* Sr₂LaInSe₅ (No. 36): r²SCAN+rVV10 per-atom electron population of the occupied Se(4p) states 4.9, selenium 4p band centre (filled states only, valence band top at zero) -1.51 eV
* C₁₃H₁₆N₄PtS₄ (No. 2): r²SCAN+rVV10 per-atom electron population of the occupied N(2p) states 3.1, nitrogen 2p band centre (filled states only, valence band top at zero) -5.39 eV, per-atom electron population of the occupied H(1s) states 0.6, hydrogen 1s band centre (filled states only, valence band top at zero) -6.33 eV, per-atom electron population of the occupied Pt(5d) states 8.6, platinum 5d band centre (filled states only, valence band top at zero) -3.31 eV